Computed values

[PBE] BaSrTi2O6 in #6, (001) in-plane biaxial strain of -1.2%: average volume per atom = 12.9 Å^3/atom